Simulation summary

| Crystal | Space group | Case | Functional | Result |
|---|---|---|---|---|
| Ta3W4GeSi13 | I4mm, #107 | - | r2SCAN+rVV10, with independent particles | imaginary part of the film's refractive index at 365 nm 2.40; film refractive index at 365 nm 4.00 |
| ordered CaHf0.25Ti0.75SiO5 | P-1, #2 | gap: G0W0, wavelength: 266, thickness: 500 | r2SCAN with independent particles and G0W0's gap, at long wavelengths | long-wavelength refractive index (IPA) 1.85; zero-frequency birefringence at the independent-particle level 0.123 |
| Al | Fm-3m | - | r2SCAN, with independent particles | imaginary part of the film's refractive index at 193 nm 2.33; film refractive index at 193 nm 0.15; thickness for OD 3 at 193 nm 52 nm |
| MgPtO3 | C2/m, #12 | - | r2SCAN meta-GGA | κL along a at 300 K (BTE, r2SCAN) 11.44 W m-1 K-1; b-axis κl at T = 300 K obtained by solving the BTE with the r²SCAN functional 13.80 W m-1 K-1; lattice thermal conductivity along [001] at 300 K obtained by solving the BTE with r2SCAN force constants 5.10 W m-1 K-1; Λ at κ_cum/κL = 0.5 (r2SCAN phonon BTE, 300 K) 36.3 nm; isotopically pure average lattice thermal conductivity at 300 K (r2SCAN, BTE) 9.84 W m-1 K-1; four-phonon scattering fraction for heat-carrying modes at 300 K from the Boltzmann transport equation with r2SCAN 7.8 % |
| AlB2 | P6/mmm | - | r2SCAN, with independent particles | imaginary part of the film's refractive index at 193 nm 2.38; film refractive index at 193 nm 2.56; thickness for OD 3 at 193 nm 43 nm |
| Na2CaNb4O8 | P2/c, #13 | - | the Bethe-Salpeter equation (on r2SCAN's bands) | BSE binding energy of the lowest singlet exciton 0.189 eV |
| Tm2CdO2Cl4 | P-3m1, #164 | temperature: 300 | r2SCAN+D4 | isotopically pure average lattice thermal conductivity at 300 K (r2SCAN, BTE) 7.18 W m-1 K-1; four-phonon scattering fraction for heat-carrying modes at 300 K from the Boltzmann transport equation with r2SCAN 8.0 %; Λ at κ_cum/κL = 0.5 (r2SCAN phonon BTE, 300 K) 31.6 nm |
| Sr2Ge | Fm-3m, #225 | - | r2SCAN meta-GGA | elastic shear modulus 19 GPa; tensile modulus 48 GPa |
| OsSi7 | R-3, #148 | - | HSE06 hybrid DFT | calculated smallest direct gap 1.01 eV |
| Ti8C6N | Fm-3m, #225 | - | r2SCAN meta-GGA | 300 K resistivity of 8-nm-wide square nanowires calculated with the r²SCAN functional 49.2 μΩ-cm |
| FeAlTiO5 | Cmc21, #36 | - | r2SCAN+U, at 300 K with vibrations | finite-temperature volume V at 300 K (r²SCAN+U, vibrations included) 10.91 Å^3/atom |
| SrPr3Te4 | Pm-3m, #221 | - | r2SCAN, from the optical spectrum | free-carrier plasma frequency ωp 4.76 eV |
| LiBO2 | P-4m2, #115 | temperature: 300, grain: 20 | Boltzmann equation in PET-MAD, on a structure that the potential relaxed and DFT didn't | directionally averaged lattice contribution to the thermal conductivity at 300 K (MLFF + BTE) 116.18 W m-1 K-1; largest eigenvalue of the κl tensor at 300 K (MLIP + BTE) 154.22 W m-1 K-1; κL along the lowest-κ direction at 300 K (MLIP, BTE) 40.08 W m-1 K-1; max-to-min anisotropy ratio of the phonon thermal conductivity at 300 K from BTE calculations with a machine-learned force field 3.85; mean lattice contribution to the thermal conductivity at 300 K with all elements monoisotopic (Boltzmann equation, machine-learnt potential) 130.10 W m-1 K-1; MLIP-predicted mean relative line width of the phonon modes at 300 K from the Peierls-Boltzmann equation 0.43 % |
| Ge2As2Se5 | P-3m1 | - | r2SCAN+D4 | elastic shear modulus 25 GPa; tensile modulus 63 GPa |
| Ba7LaSi16 | P-3m1 | - | r2SCAN+rVV10 | elastic shear modulus 45 GPa; tensile modulus 108 GPa |
| Tl3NbSe4 | I-43m | - | G₀W₀@r2SCAN, with spin-orbit coupling where it matters, averaged at 300 K, over all directions | mean effective mass of conduction electrons from one-shot GW 1.59 m₀ |